Calculated properties

Crystal & Symmetry & System & Functional & Remark & Result \\
\hline
Zn$_2$Ca$_2$SrSi$_2$ & R$\bar{3}$m, #166 & - & HSE12s & - & near-Fermi-level density of states (DOS, window half-width ≈ 0.2 eV) 0.257 states/eV per atom \\
SnIrLa(10$\bar{1}$0) slab & P$\bar{6}$2m, #189 & thickness t = 6.4 Å & r2SCAN+SOC & - & near-Fermi-level density of states (DOS, window half-width ≈ 0.2 eV) 0.703 states/eV per atom \\
Fe7Pt6 & R-3m & (10-11) surface, 4.1 Å film & GGA-PBEsol & - & near-Fermi-level density of states (DOS, window half-width ≈ 0.2 eV) 1.175 states/eV per atom; electron spin polarization in an energy window around E$_F$ -59.81 %; maximum site-projected spin moment 3.096 μB \\
SrAg2Zn2 & P4/nmm & (100) surface, 6.7 Å film & HSE & - & near-Fermi-level density of states (DOS, window half-width ≈ 0.2 eV) 0.345 states/eV per atom \\
Ga$_2$AgSc$_8$(110) slab & C2/m, #12 & thickness t = 4.4 Å & HSE & - & near-Fermi-level density of states (DOS, window half-width ≈ 0.2 eV) 0.774 states/eV per atom \\
MoTi$_2$Ge$_6$(001) slab & C222, #21 & thickness t = 13.4 Å & rMS-RPBEl & - & near-Fermi-level density of states (DOS, window half-width ≈ 0.2 eV) 0.664 states/eV per atom \\
Ru(11$\bar{2}$0) slab & R$\bar{3}$m, #166 & thickness t = 6.7 Å & r2SCAN+SOC & - & near-Fermi-level density of states (DOS, window half-width ≈ 0.2 eV) 1.225 states/eV per atom \\
Sn3Se4 & R-3m & sheet, 2 layers & HSE & doubtful & near-Fermi-level density of states (DOS, window half-width ≈ 0.2 eV) 0.358 states/eV per atom \\
Ti$_2$Hf$_3$N$_5$(110) slab & I4/mmm, #139 & thickness t = 8.8 Å & r2SCAN+SOC & doubtful & near-Fermi-level density of states (DOS, window half-width ≈ 0.2 eV) 0.442 states/eV per atom \\
Al$_8$Ag & I4/mmm, #139 & - & r2SCAN+SOC & - & near-Fermi-level density of states (DOS, window half-width ≈ 0.2 eV) 0.308 states/eV per atom \\
Pt2ZnSi2 & C2/m & - & N12 & - & near-Fermi-level density of states (DOS, window half-width ≈ 0.2 eV) 0.298 states/eV per atom \\
Cu$_5$Ge(100) slab & C2/m, #12 & thickness t = 11.4 Å & LDA & - & near-Fermi-level density of states (DOS, window half-width ≈ 0.2 eV) 0.311 states/eV per atom \\
AuIrTi(100) slab & C2/m, #12 & thickness t = 17.4 Å & r²SCAN & - & near-Fermi-level density of states (DOS, window half-width ≈ 0.2 eV) 0.728 states/eV per atom \\
ZnScMg$_2$(110) slab & P4mm, #99 & thickness t = 17.8 Å & r²SCAN & - & near-Fermi-level density of states (DOS, window half-width ≈ 0.2 eV) 0.644 states/eV per atom \\
Zr6VGa2 & - & (10-10) film, about 13 Å thick (on the ordered crystal's own axes) & HSE & - & near-Fermi-level density of states (DOS, window half-width ≈ 0.2 eV) 0.746 states/eV per atom \\
Cr$_4$W & I4/m, #87 & - & HSE & - & near-Fermi-level density of states (DOS, window half-width ≈ 0.2 eV) 0.416 states/eV per atom \\
Al$_2$Ru$_3$Ti(010) slab & Cmmm, #65 & thickness t = 6.3 Å & r2SCAN+rVV10 & - & near-Fermi-level density of states (DOS, window half-width ≈ 0.2 eV) 0.783 states/eV per atom \\
Ta4Nb & I4/m & (001) surface, 6.6 Å film & r2SCAN+SOC & - & near-Fermi-level density of states (DOS, window half-width ≈ 0.2 eV) 1.280 states/eV per atom \\
Ru$_3$V(0001) slab & P6$_3$/mmc, #194 & thickness t = 4.2 Å & HSE & - & near-Fermi-level density of states (DOS, window half-width ≈ 0.2 eV) 0.926 states/eV per atom \\
RuPdZnGa & F-43m & (110) surface, 4.2 Å film & GGA-PBEsol & - & near-Fermi-level density of states (DOS, window half-width ≈ 0.2 eV) 0.892 states/eV per atom \\
VMo & Pmmn & - & vdW-DF3-opt1 & - & near-Fermi-level density of states (DOS, window half-width ≈ 0.2 eV) 0.820 states/eV per atom \\
HfNb2Mo & P4/mmm & (110) surface, 6.8 Å film & r2SCAN+SOC & - & near-Fermi-level density of states (DOS, window half-width ≈ 0.2 eV) 1.089 states/eV per atom \\
LaPdGeP & P4/nmm & (100) surface, 6.2 Å film & GGA-PBEsol & - & near-Fermi-level density of states (DOS, window half-width ≈ 0.2 eV) 0.564 states/eV per atom \\
AgBa$_2$O$_4$ & I4/mmm, #139 & - & HSE12s & - & near-Fermi-level density of states (DOS, window half-width ≈ 0.2 eV) 0.062 states/eV per atom \\